Ba2PtAuC8 (P-6m2) / r²SCAN / mean surface energy of the equilibrium shape 0.67 J/m² / share of the equilibrium shape on its main form of face 63 % / flatness of the equilibrium shape 5.29 / elongation of the equilibrium shape 1 / sphericity of the equilibrium shape 0.62 / formation energy of a 5 nm particle -0.174 eV per atom
Mg$_2$ZrTe$_4$ (Cmmm) / r2SCAN+rVV10 / mean surface energy of the equilibrium shape 0.44 J/m² / share of the equilibrium shape on its main form of face 32 % / flatness of the equilibrium shape 1.06 / elongation of the equilibrium shape 1.18 / sphericity of the equilibrium shape 0.89 / formation energy of a 5 nm particle -0.871 eV per atom
α-sodium molybdate / r2SCAN+U+rVV10 / mean surface energy of the equilibrium shape 0.71 J/m² / flatness of the equilibrium shape 1 / elongation of the equilibrium shape 1 / sphericity of the equilibrium shape 0.94 / formation energy of a 5 nm particle -2.067 eV per atom
o-zirconium(IV) nitride / r²SCAN / mean surface energy of the equilibrium shape 1.76 J/m² / share of the equilibrium shape on its main form of face 26 % / flatness of the equilibrium shape 1.08 / elongation of the equilibrium shape 1.02 / sphericity of the equilibrium shape 0.94 / formation energy of a 5 nm particle -1.631 eV per atom